Computed values

TiO₂/SnO₂ superlattice (rutile phase, (110) stacking), 3 and 1 cation planes in turn, stress-free, space group P1, the ideal rutile cell's axes a ≤ b by DFT-PBEsol (remark: the same calculation in PBEsol on the r2SCAN+rVV10 structure missed its lab check; the rutile cell can't hold a distortion that may lower it) → electronic contribution to the permittivity along a 5.94, clamped-ion permittivity along the b axis 5.89, optical-frequency dielectric constant for E ∥ c 7.30
SrSnO₃ in its perovskite form, 0% biaxial strain in the (001) film plane, Pnma symmetry, axes of the pseudocubic cell with a ≤ b by PBEsol on r2SCAN+rVV10 geometries (remark: this method missed its lab check) → electronic contribution to the permittivity along a 4.44, clamped-ion permittivity along the b axis 4.43, optical-frequency dielectric constant for E ∥ c 4.44
Sr₃Ti₂O₇ member of the Ruddlesden-Popper homologous series, (001) film clamped to the lattice of LaNiO3, space group Ccce, the ideal Ruddlesden-Popper cell's axes a ≤ b by DFT (LDA) (remark: the same calculation in PBEsol on the r2SCAN+rVV10 structure missed its lab check) → electronic contribution to the permittivity along a 5.62, clamped-ion permittivity along the b axis 5.62, optical-frequency dielectric constant for E ∥ c 5.23
rutile TiO₂, (111) film strained 25% of the way to the lattice of RhO2, space group Imma, the ideal rutile cell's axes a ≤ b by DFT-PBEsol (remark: the same calculation in PBEsol on the r2SCAN+rVV10 structure missed its lab check; its symmetry isn't settled) → electronic contribution to the permittivity along a 7.29, clamped-ion permittivity along the b axis 7.29, optical-frequency dielectric constant for E ∥ c 8.75
perovskite SrTiO₃ with 1 Sr replaced by Zn in a supercell of 4 formula units, stress-free, space group Pm, pseudocubic axes a ≤ b ≤ c by DFT (LDA) (remark: the same calculation in PBEsol on the r2SCAN+rVV10 structure missed its lab check) → electronic contribution to the permittivity along a 6.29, clamped-ion permittivity along the b axis 6.04, optical-frequency dielectric constant for E ∥ c 5.52
SrZrO₃ in its perovskite form, P1̄ film in (110) orientation, strained 0% along both in-plane directions, a ≤ b in the pseudocubic basis by PBEsol on r2SCAN+rVV10 geometries (remark: this method missed its lab check) → electronic contribution to the permittivity along a 4.65, clamped-ion permittivity along the b axis 4.68, optical-frequency dielectric constant for E ∥ c 4.68
perovskite BaTiO₃ with 3 Ti replaced by Zr in a supercell of 8 formula units, SG Cm, 1 SQS, stress = 0, pseudocubic a ≤ b ≤ c by DFT-PBEsol (remark: the same calculation in PBEsol on the r2SCAN+rVV10 structure missed its lab check) → electronic contribution to the permittivity along a 5.51, clamped-ion permittivity along the b axis 5.36, optical-frequency dielectric constant for E ∥ c 5.36
Ba-alloyed RP Sr₂TiO₄ (1 Sr → Ba per 4 f.u.), fully relaxed, space group P4mm, axes of the ideal Ruddlesden-Popper cell with a ≤ b by DFT-PBEsol (remark: the same calculation in PBEsol on the r2SCAN+rVV10 structure missed its lab check) → electronic contribution to the permittivity along a 5.16, clamped-ion permittivity along the b axis 5.16, optical-frequency dielectric constant for E ∥ c 4.87
Bi-doped, O-deficient anatase TiO₂ (2 Bi_Ti + 1 V_O in 8 f.u.), most stable configuration found, cell and ions fully relaxed, P1̄ symmetry, ideal anatase axes (a ≤ b) by DFT-PBEsol (remark: the same calculation in PBEsol on the r2SCAN+rVV10 structure missed its lab check; the anatase cell is probably only metastable) → electronic contribution to the permittivity along a 5.70, clamped-ion permittivity along the b axis 6.17, optical-frequency dielectric constant for E ∥ c 5.96
Si-doped rutile TiO₂ (1 Si replacing Ti in 8 formula units), film orientation: (001), biaxial strain: +2%, SG: C2, axes: ideal rutile cell, a ≤ b by DFT-PBEsol (remark: the same calculation in PBEsol on the r2SCAN+rVV10 structure missed its lab check) → electronic contribution to the permittivity along a 6.25, clamped-ion permittivity along the b axis 6.25, optical-frequency dielectric constant for E ∥ c 7.87
rutile cell of 12 TiO₂ formula units with 2 Ti replaced with Gd and 1 O atom removed, lowest in energy of the arrangements tried, relaxed to σij = 0, P1 space group, indexed on the ideal rutile cell with a ≤ b by PBEsol on r2SCAN+rVV10 geometries (remark: this method missed its lab check; the rutile cell is partly reconstructed; the rutile cell can't hold a distortion that may lower it) → electronic contribution to the permittivity along a 5.89, clamped-ion permittivity along the b axis 5.87, optical-frequency dielectric constant for E ∥ c 6.54
rutile-type TiO₂ with 1 Y on the Ti sublattice and 1 Cl on the O sublattice per 8-formula-unit cell, lowest-energy arrangement identified, zero stress, space group Cm (No. 8), axes of the ideal rutile cell with a ≤ b by PBEsol on r2SCAN+rVV10 geometries (remark: this method missed its lab check; its symmetry isn't settled) → electronic contribution to the permittivity along a 6.01, clamped-ion permittivity along the b axis 6.01, optical-frequency dielectric constant for E ∥ c 6.75